Computed values

| Crystal | Method | Remark | Standard deviation over sites beside voids of the effective correlation energy U [eV] |
|---|---|---|---|
| O₂ as a molecular interstitial in an amorphous oxide with cation composition In:Zn = 1:3 | DFT-r2SCAN | a learned potential made the glass; not checked against measurements, and a related check on crystals missed | 0.38 |
| an interstitial O2 molecule in amorphous In-Ga-Zn oxide (In:Ga:Zn = 2:1:3) | HISS | a learned potential made the glass; not checked against measurements, and a related check on crystals missed | 0.45 |
| O₂_i molecule in a-In-Ga-Zn-O at an In:Ga:Zn atomic ratio of 1:3:2 | DD-PBE0 | a learned potential made the glass; not checked against measurements, and a related check on crystals missed | 0.46 |
| O₂ as a molecular interstitial in an amorphous oxide with cation composition In:Zn = 1:2 | DFT-r2SCAN | a learned potential made the glass; not checked against measurements, and a related check on crystals missed | 0.40 |
| an interstitial O2 molecule in amorphous InGaZnO4 of low density (5.24 g/cm³) | DFT-r2SCAN | a learned potential made the glass; not checked against measurements, and a related check on crystals missed | 0.43 |
| O₂_i molecule in a-In-Ga-Zn-O at an In:Ga:Zn atomic ratio of 4:2:3 | DFT-HSE06 | a learned potential made the glass; not checked against measurements, and a related check on crystals missed | 0.18 |
| O₂ as a molecular interstitial in an amorphous oxide with cation composition In:Ga = 1:1 | DFT-r2SCAN | a learned potential made the glass; not checked against measurements, and a related check on crystals missed | 0.44 |
| O₂_i molecule in a-In-Ga-Zn-O at an In:Ga:Zn atomic ratio of 2:3:1 | HISS | a learned potential made the glass; not checked against measurements, and a related check on crystals missed | 0.43 |